Q: What does harmonic transition-state theory on rev-vdW-DF2 give for CHCCHCC(ads) → CCCHCC(ads) + H(ads) on CoAl(110) with mixed Al/Co termination (remark: this method missed its lab check on barriers)?
A: The log10(kf/s⁻¹) at 200 °C is 3.6, the log10(kf/s⁻¹) at 300 °C is 5.3, the log10(kf/s⁻¹) at 400 °C is 6.6 and the log10 of the backward rate constant in site⁻¹ s⁻¹ at 300 °C and unit coverages is 5.7.

Task: estimate the B2GP-PLYP-D3(BJ)//ωB97X-D3(BJ) result for the electron-induced cleavage of a free Mo(C6H6)(CO)3 molecule into neutral Mo(C6H6)(CO)2, the CO⁺ fragment ion and 2 outgoing electrons (remark: not checked against measurements).
Answer: thermodynamic threshold (T = 0 K) 16.37 eV

Task: estimate the ωB97M-V/SMD//B3LYP-D4 result for Al–O bond cleavage by Cl⁻ in the aluminum silicate cluster model Al(OH)2(H2O)-OSi(OH)3 in aqueous solution (3 further explicit waters, etchant at 1 mol/L, a path on which the metal first binds the new group) (remark: this method missed its lab check; includes the metal's uptake of water; the metal may hold too few waters; forms with a further bridge, which can be much lower, were left out).
Answer: electronic complexation energy (reactant complex minus separated reactants) -92.7 kJ/mol, ΔE_elec of TS1 (Al–Cl formation, H transfer) vs. separated reactants -34.7 kJ/mol, ΔEel of the intermediate vs. separated reactants (scissile bond intact, new non-aqua ligand on the metal) -46.3 kJ/mol, Eel(TS2, Al–O cleavage) − Eel(separated reactants) -40.4 kJ/mol and electronic energy of the product complex relative to the isolated reactants -57.8 kJ/mol

Task: estimate the PBE0-D3(BJ)/SMD//B3LYP-D4 result for the aqueous cleavage of the Si-Si bond of SiH2(OH)-SiH2PH2 (a cluster model of phosphorus-doped silicon) by HF2⁻ (3 further explicit waters, etchant at 1 mol/L, associative path) (remark: this method missed its lab check).
Answer: G(reactant complex) − G(separated reactants) at 25 °C 20.1 kJ/mol, free energy of TS1 with respect to the isolated reactants at 25 °C (Si–F formation with 2 H transfers) 60.4 kJ/mol, relative free energy ΔG of the adduct IM1 at 25 °C (separated reactants taken as zero) 38.6 kJ/mol, relative Gibbs free energy of transition state 2 at 25 °C (Si–Si bond cleavage and H transfer, separated reactants taken as zero) 68.6 kJ/mol, relative free energy of the bond-cleaved second intermediate bearing a new group on its center (25 °C, sum of isolated reactants set to zero) 53.7 kJ/mol and ΔG(separated reactants → product complex) at 25 °C -76.6 kJ/mol